DFT results

formula	symmetry	system	method	remark	result	observed
Li2Br3	R-3c, rhombohedral	at 8 gigapascals	r2SCAN+D4	-	density of states within about 0.2 eV of the Fermi energy 0.847 states/eV per atom	-
ferroelectric LiNbO3	R3c	-	DFT-PBE	doubtful: it includes the strain energy of another functional's geometry	ΔEf -2.6 eV per atom	formation enthalpy -1338 kJ/mol
PdSO	R3m	-	PBE+D3(BJ)	-	lowest optical phonon frequency at Γ (imaginary shown as negative) 322.1 cm^-1	-
ordered Ni2Ge0.5Si0.5	Pmn21, orthorhombic	under uniaxial strain of +2% in the [010] direction	DFT-PBEsol	-	density of states within about 0.4 eV of the Fermi energy 0.422 states/eV per atom; E_strain 1.437 meV per atom; longitudinal stress in uniaxial tension (+) or compression (−) 1.900 GPa	-
Ti3SnPb2O9	P4/mmm, tetragonal	-	DFT-r2SCAN	-	calculated energy band gap 1.6 eV	-
MgSrS2	P4/mmm, tetragonal	-	DFT-r2SCAN	-	calculated density 3.140 g/cc; mean distance to the closest neighbouring atom 2.851 Å; length of lattice vector a 4.041 Å; cell length c 5.702 Å; mean distance between the sulfur site and the 6 closest atoms 2.855 Å	-
CoLi3B3O7	P-1, triclinic	-	DFT-r2SCAN	-	net magnetic moment μ 0.0 μB/atom	-
pyrochlore Mo2Gd2O7	-	-	DFT-PBEsol	-	mean atomic volume 12 Å3/atom	-
Zn3Mg3S5Se	P3m1, trigonal	under uniaxial strain of -0.75% in the [11-20] direction	DFT-PBE	-	reciprocal of the direction-averaged inverse hole effective mass 0.457 mₑ; E_strain 0.299 meV per atom; longitudinal stress in uniaxial tension (+) or compression (−) -0.527 GPa	-
Ni	Fm-3m	-	DFT-PBE	-	density of states within about 0.2 eV of the Fermi energy 1.544 states/eV per atom; average Fermi velocity 3.012 10⁵ m/s; near-EF spin polarization -78.56 %; highest spin moment of any atom 0.650 μB	ordered moment 0.6 μB (fcc, for Ni, 0 K, neutron diffraction)
ordered GeS0.5Se0.5	P4/mmm, tetragonal	-	DFT (LDA)	without LO-TO splitting	highest-frequency Γ mode without LO–TO splitting 134 cm^-1	-
LaTaO2S2	R-3m	-	SevenNet-0 (machine-learned potential)	-	elastic modulus C11 291.8 GPa; elastic modulus C12 211.9 GPa; elastic modulus C13 20.33 GPa; elastic modulus C33 128.6 GPa; elastic modulus C44 -1.29 GPa	-
Sr4As2O	I4/mmm, tetragonal	-	HSE06@PBE	-	calculated energy band gap 2.0 eV	-
CdZn3S4	P3m1	-	PET-MAD-S 1.6+D3(BJ) (machine-learned potential)	-	K0 73 GPa	-
SrFe2ZrO6	Imm2	+1% biaxial strain in the (001) plane	DFT-PBEsol	-	net magnetic moment μ 0.6 μB/atom	-
ordered Hf0.25Ti0.75O2	C2/m, monoclinic	(001) biaxial strain, ε = +1.2%	PET-OMat-S (machine-learned potential)	-	mean atomic volume 11 Å3/atom	-